Simulation summary

## NiCoIn in P63/mmc, on the lattice of NiAuIn
RPBE results
density of states within about 0.2 eV of the Fermi level: 1.624 states/eV per atom
spin polarisation near the Fermi level: -66.46 %
largest spin moment on one atom: 1.538 μB

## hexagonal niobium molybdenum sulfide NbMoS4 in P-6m2, #187, +1.5% [11-20] uniaxial strain
DFT (LDA) results
density of states within about 0.2 eV of the Fermi level: 0.438 states/eV per atom

## trigonal ordered W0.5Mo0.5N in P-3m1, #164, -3% [1-100] uniaxial strain
DFT-PBE results
density of states within about 0.2 eV of the Fermi level: 0.464 states/eV per atom
mean Fermi velocity: 7.059 10⁵ m/s
energy relative to the unstrained cell: 14.96 meV/atom
uniaxial stress, positive in tension: -15.93 GPa

## cubic Ca-Pd compound CaPd2 in Fd-3m, #227, constrained to the BaPd2 lattice
DFT (LDA) results
density of states within about 0.2 eV of the Fermi level: 0.595 states/eV per atom

## AgIn2Sn2 in I4/mmm
DFT (LDA) results
density of states within about 0.2 eV of the Fermi level: 0.394 states/eV per atom

## hexagonal Ag-Ga compound Ag2Ga in P-62m, #189, +1% biaxial strain in (0001), no Poisson relaxation
WC results
remark: doubtful
density of states within about 0.2 eV of the Fermi level: 0.298 states/eV per atom

## cubic ruthenium silicide RuSi2 in Fm-3m, #225
DFT-PBE results
density of states within about 0.2 eV of the Fermi level: 0.765 states/eV per atom
mean Fermi velocity: 5.576 10⁵ m/s

## hexagonal zinc germanium nitride in P-6m2, #187, constrained to the ZnSiN2 lattice
r²SCAN+D3(BJ) results
remark: doubtful
density of states within about 0.2 eV of the Fermi level: 0.259 states/eV per atom